Calculated properties

HSE gives Mg3Mo2O8(SeO3) in P-1 a calculated band gap of 4.04 eV.
r²SCAN+rVV10 shifted to the HSE06 gap predicts that C14H20Br2O2 in P2_1/c has a direct absorption edge (α = 1 μm⁻¹) of 4.33 eV, a calculated offset of the absorption onset above the band gap of 0.07 eV, a direct absorption edge (α = 10 μm⁻¹) of 4.33 eV, an α at 589 nm (direct transitions only) of 0.00 per μm and a η_max of an ideal 0.5 μm thick solar cell (direct transitions only) of 0.0 %.
r²SCAN predicts that Li4(OH)3I in P2_1/m has a principal EFG component Vzz at the I site of 6.16 ×10²¹ V/m², an EFG asymmetry parameter η at the I site of 0.06, an unsigned quadrupole coupling constant (QCC) of I of 102 MHz and a max. NQR freq. (I) of 30.7 MHz.
r²SCAN+rVV10 gives C14H14Cu2I2N4 in C2/c a pressure coefficient of the band gap dE_g/dP of -43.0 meV/GPa, a calculated hydrostatic deformation potential of the gap (dE_g/dlnV) of 0.61 eV, a calculated direct band gap deformation potential ∂Eg,dir/∂ln V of 0.56 eV and a bulk modulus of 14.3 GPa.
r²SCAN+U gives CaV(PO4)2 in C2/m a mean Bader charge on calcium atoms of 1.70 e, a mean Bader charge on vanadium atoms of 2.32 e, a mean Bader charge on phosphorus atoms of 3.88 e and a mean Bader charge on oxygen atoms of -1.47 e.
r²SCAN gives FeIr4Zn2Ge in P4/mmm a principal EFG component Vzz at the Fe site of 0.96 ×10²¹ V/m², an EFG asymmetry parameter η at the Fe site of 0.00, a principal EFG component Vzz at the Ge site of 0.15 ×10²¹ V/m², an EFG asymmetry parameter η at the Ge site of 0.00, an unsigned quadrupole coupling constant (QCC) of Ge of 0.720 MHz and a max. NQR freq. (Ge) of 0.120 MHz.
r²SCAN gives CaYGa in Cmcm a plasma frequency ωp of 2.76 eV, a root mean square (RMS) electron velocity on the Fermi surface of 3.72 ×10⁵ m/s, a ρ·λ of 27.4 ×10⁻¹⁶ Ω m², a ħω_p,min of 2.03 eV, a largest intraband plasma frequency of 3.06 eV and a product of bulk resistivity and mean free path (ρ0λ) along the optimal axis of 22.0 ×10⁻¹⁶ Ω m².
r²SCAN+SOC predicts that BaAl2As2 in P21/c has a r2SCAN band gap with spin-orbit coupling of 1.29 eV.
r²SCAN predicts that Ca5Ag2In in I4/mcm has an absorptive part of the interband relative permittivity at 0.5 eV of 74, an absorptive part of the interband relative permittivity at 0.75 eV of 45, an absorptive part of the interband relative permittivity at 1 eV of 35, an absorptive part of the interband relative permittivity at 1.25 eV of 27, an absorptive part of the interband relative permittivity at 1.5 eV of 17 and an absorptive part of the interband relative permittivity at 2 eV of 8.9.
r²SCAN gives TiV2Rh in F-43m a site-resolved magnetic moment (Ti) of 0.07 μ_B and a site-resolved magnetic moment (Rh) of 0.10 μ_B.
r²SCAN predicts that YCd3 in Fm-3m has a DOS at EF of 0.31 per eV per atom.
r²SCAN gives MnIrP in Pnma a mean atomic volume of 13.7 Å^3/atom.
r²SCAN predicts that Co3Ga2Ge2 in Immm has a magnetic Curie temperature of 234 K, a T_MFA of 313 K, a Curie–Weiss temperature of 313 K and a spin-wave bandwidth of 403 meV.
r²SCAN+U shifted to the HSE06 gap gives Cs2UI2Br4 in I4/mmm an ordinary index no at 589 nm (E ⊥ c) of 1.85 and a refractive index n in the crystallographic c direction at λ = 589 nm of 1.87.
r²SCAN+rVV10 predicts that BaEuMgSb2 in Cmc2_1 has a magnitude of the spin contribution to the europium magnetic moment in the presence of SOC of 6.84 μ_B and a total spin magnetic moment with spin-orbit coupling of 6.96 μB per formula unit.
r²SCAN+rVV10 gives Rb2CeSnS4 in P2/m a mean Bader charge on rubidium atoms of 0.80 e, a mean Bader charge on cerium atoms of 1.95 e, a mean Bader charge on tin atoms of 1.13 e and a mean Bader charge on sulfur atoms of -1.17 e.
r²SCAN gives NaCaPS4 in P2_1/m a hole eff. mass (b direction) of 0.63 m₀, an effective hole mass 9° away from the [10−1] direction of 3.1 m₀ and an effective hole mass 21° away from the [101] direction of 6.5 m₀.
r²SCAN+rVV10 gives Sr3GeS4 in Pmm2 an electron density-of-states effective mass of 1.5 m₀, an effective density of states for electrons at T = 300 K of 4.8e+19 cm^-3, an energy of the next conduction band above the lowest one of 1.74 eV, a mh* of 0.76 m₀, a valence-band density-of-states effective mass of 1.5 m₀ and a 300 K effective density of valence-band states NV of 4.8e+19 cm^-3.
r²SCAN predicts that AgCuF6 in R-3 has a mean Bader atomic volume of silver of 12.2 Å³, a mean Bader atomic volume of copper of 6.9 Å³ and a mean Bader atomic volume of fluorine of 13.4 Å³.
r²SCAN gives Li4US4 in C2/m a NN Li–S separation of 2.43 Å and a NN U–S separation of 2.66 Å.
r²SCAN gives ScHfAu4 in C2/m a mean atomic volume of 18.3 Å^3/atom.
r²SCAN gives CaMgGa4 in P-6m2 a mean atomic volume of 19.5 Å^3/atom.
r²SCAN predicts that CaEu2IrO6 in P2_1/c has a magnitude of the spin contribution to the europium magnetic moment in the presence of SOC of 6.20 μ_B, a magnitude of the spin contribution to the iridium magnetic moment in the presence of SOC of 0.66 μ_B, a magnitude of the spin contribution to the oxygen magnetic moment in the presence of SOC of 0.12 μ_B and a total spin magnetic moment with spin-orbit coupling of 11.17 μB per formula unit.
r²SCAN predicts that Sr2PtGeN in P2_1/m has a 5d orbital population per Pt atom (occupied states) of 9.3, a band center ε_5d − EF of occupied Pt states of -3.28 eV, a 4s orbital population per Ge atom (occupied states) of 1.4, a band center ε_4s − EF of occupied Ge states of -8.82 eV, a 4p orbital population per Ge atom (occupied states) of 2.6 and a band center ε_4p − EF of occupied Ge states of -3.71 eV.
r²SCAN gives MgSc4S5 in I4/m a R at λ = 450 nm of 3 %, a R at λ = 550 nm of 54 %, a R at λ = 633 nm of 71 % and a R at λ = 650 nm of 73 %.
r²SCAN+rVV10 gives K3In2Bi2 in Immm a maximum ρλ over the transport axes of 462 ×10⁻¹⁶ Ω m².
r²SCAN predicts that YTiO3Br in C2/m has a calculated band gap of 3.31 eV.
r²SCAN predicts that BaMgSn3 in I-4m2 has a ΔHf of -0.44 eV/atom.
r²SCAN+rVV10 gives AuTeCl7 in P-1 an effective hole mass 21° away from the [110] direction of 1.3 m₀ and a mh* (23° from b) of 3.2 m₀.
r²SCAN+U predicts that Ba3FeIr2O9 in P63/mmc has a density of states at the Fermi energy including spin-orbit interaction of 0.32 per eV per atom.
r²SCAN predicts that Sr6Cr9O2S22 in R-3 has a magnetic moment of 0.51 μB per atom.
r²SCAN gives Sr2Pd6Bi in C2/m a plasma frequency ωp of 3.70 eV, a root mean square (RMS) electron velocity on the Fermi surface of 4.65 ×10⁵ m/s, a ρ·λ of 18.0 ×10⁻¹⁶ Ω m², a ħω_p,min of 3.15 eV, a largest intraband plasma frequency of 4.34 eV and a product of bulk resistivity and mean free path (ρ0λ) along the optimal axis of 13.6 ×10⁻¹⁶ Ω m².